DFT results

Formula, Symmetry, Case, Functional, Result
tau-manganese aluminum, P4/mmm, "point defect Pd(Al), 1/16 substitution", r²SCAN, cell parameter a 2.719 Å; unit cell dimension c 3.672 Å; mean dopant-site bond length (CN = 12) 2.688 Å; relative variation of the volume per atom 1.266 %
orthorhombic YTiNO2, I212121, -, r²SCAN, cell parameter a 5.460 Å; b 5.488 Å; unit cell dimension c 7.661 Å
rutile titanium dioxide, -, "point defect Rh(Ti), 1/16 substitution", r²SCAN, cell parameter a 4.596 Å; unit cell dimension c 2.959 Å; mean dopant-site bond length (CN = 6) 1.985 Å; relative variation of the volume per atom 0.143 %
W2MoVTe8, P3m1, -, r²SCAN+rVV10, cell parameter a 3.554 Å; unit cell dimension c 28.28 Å
NiAl2, -, "thin film exposing the (100) face, approx. thickness: 13 Å, orientation: {111} (parent cubic basis)", GGA-PBEsol, cell parameter a 2.798 Å; b 4.454 Å; average nearest-neighbor distance 2.485 Å; separation of the outermost nuclei along the surface normal 11.18 Å
chalcopyrite cadmium germanium arsenide, -, "point defect Si(Ge), 1/8 substitution", r²SCAN, cell parameter a 5.980 Å; unit cell dimension c 11.23 Å; mean dopant-site bond length (CN = 4) 2.372 Å; relative variation of the volume per atom -0.654 %
MgHfPt2Bi2, Fdd2, -, r²SCAN, cell parameter a 9.163 Å; b 9.163 Å; unit cell dimension c 12.98 Å
MnGa2, P4/mmm, "Mo substituting for Mn, 25% Mo", r²SCAN, cell parameter a 4.375 Å; unit cell dimension c 2.742 Å; mean dopant-site bond length (CN = 10) 2.632 Å; relative variation of the volume per atom 7.340 %
tetragonal PbTe3, P4/nmm, -, r²SCAN, cell parameter a 4.511 Å; unit cell dimension c 13.18 Å; ρ 7.308 g/cm3; average nearest-neighbor distance 3.166 Å; minimum interatomic distance 3.142 Å
Co2CuSn4, C2/m, -, r²SCAN, cell parameter a 7.123 Å; b 4.108 Å; unit cell dimension c 9.113 Å; ρ 8.463 g/cm3; average nearest-neighbor distance 2.571 Å; average nearest-neighbor distance around Cu (CN = 8) 2.687 Å
Hf5Se6Te4, -, "Bi substituting for Te (site 3 of 4) in a sheet, 1 in 8", GGA-PBEsol, cell parameter a 3.753 Å; b 16.46 Å; separation of the outermost nuclei along the surface normal 3.932 Å; mean dopant-site bond length (CN = 3) 2.976 Å; change in the in-plane area per atom -0.149 %
orthorhombic Sr5Cu3, Fmmm, "point defect Pd(Cu) (8-fold site), 1/12 substitution", r²SCAN, cell parameter a 11.47 Å; b 11.47 Å; unit cell dimension c 15.94 Å; mean dopant-site bond length (CN = 8) 3.389 Å; relative variation of the volume per atom -0.803 %
famatinite Cu3SbS4, I-42m, "Ta substituting for Cu (site 1 of 2), 1 in 12", r²SCAN, cell parameter a 5.508 Å; unit cell dimension c 10.62 Å; mean dopant-site bond length (CN = 4) 2.287 Å; relative variation of the volume per atom 3.999 %
monoclinic Ge2Sb4Se3Te5, Cm, "point defect As(Te) (site 5 of 5), 1/15 substitution", r²SCAN+rVV10, cell parameter a 7.145 Å; b 4.143 Å; unit cell dimension c 27.23 Å; mean dopant-site bond length (CN = 6) 3.009 Å; relative variation of the volume per atom -1.579 %
cubic MgCu4Bi, F-43m, "point defect Sn(Bi), 12.5% Sn substitution", r²SCAN, cell parameter a 7.138 Å; mean dopant-site bond length (CN = 16) 2.946 Å; relative variation of the volume per atom -0.969 %
monoclinic Au5Ga2Ge2, C2/m, -, r²SCAN, cell parameter a 12.93 Å; b 3.788 Å; unit cell dimension c 8.684 Å